compound  space group  case  theory  remark  result
ordered Cd0.25Zn0.75Se  #115  substitutional Sb impurity at the Zn site (site 1 of 2), 4.17% Sb substitution  PBEsol  doubtful  net μ_spin per cell 0.250 Bohr magnetons; maximum site-projected spin moment 0.074 Bohr magnetons
MoPt4Ni3 intermetallic  #12  substitutional Co impurity at the Ni site (next to 4 Mo and 8 Pt), 1 out of 12  r2SCAN+rVV10  doubtful  net μ_spin per cell 13.28 Bohr magnetons
potassium phosphide K2P3  #70  neutral K vacancy defect (8-fold site), supercell size: 40 atoms  r2SCAN  -  net μ_spin per cell 1 Bohr magnetons; maximum site-projected spin moment 0.066 Bohr magnetons
titanium manganese sulfide TiMn2S6  #164  neutral S vacancy defect (site 2 of 3), supercell size: 36 atoms  r2SCAN  -  net μ_spin per cell 26 Bohr magnetons; maximum site-projected spin moment 3.551 Bohr magnetons
24R-SiC  -  substitutional Be impurity at the Si site (site 4 of 8), 12.5% Be substitution  B1WC  doubtful  net μ_spin per cell 0.289 Bohr magnetons; maximum site-projected spin moment 0.174 Bohr magnetons
calcium ruthenium silver oxide Ca2RuAg3O6  #12  substitutional Cd impurity at the Ag site (3-fold site), 1 out of 9  r2SCAN0  not the ground state  net μ_spin per cell 8 Bohr magnetons; maximum site-projected spin moment 1.974 Bohr magnetons
normal spinel MgAl2O4  -  substitutional Cu impurity at the Mg site, 25% Cu substitution  HSE06  -  net μ_spin per cell 1 Bohr magnetons; maximum site-projected spin moment 0.808 Bohr magnetons
magnesium zinc oxide MgZn2O3  #38  neutral Mg vacancy defect (site 2 of 2), supercell size: 24 atoms  rVV10  -  net μ_spin per cell 1.997 Bohr magnetons; maximum site-projected spin moment 0.393 Bohr magnetons
bixbyite In2O3  Ia-3  Fe substituting for In (site 1 of 2), 1 in 16  PBEsol+SOC  -  net μ_spin per cell 1.099 Bohr magnetons; maximum site-projected spin moment 1.118 Bohr magnetons; max. abs. orbital moment on a single atom 0.783 Bohr magnetons
Ga3Al5P5As3  Cm  Si substituting for Al (site 2 of 5), 10% Si  LDA  doubtful  net μ_spin per cell 0.134 Bohr magnetons; maximum site-projected spin moment 0.012 Bohr magnetons
barium yttrium oxide Ba3Y4O9  #146  substitutional Pb impurity at the Y site (site 2 of 4), 1 out of 8  WC  doubtful: the moment doesn't fit the electron count, so bands are partly filled on this k-mesh  net μ_spin per cell 0.875 Bohr magnetons; maximum site-projected spin moment 0.179 Bohr magnetons
NaBC  #187  substitutional Ge impurity at the B site, 1 out of 12  HSE06  doubtful  net μ_spin per cell 0.000 Bohr magnetons; maximum site-projected spin moment 0.000 Bohr magnetons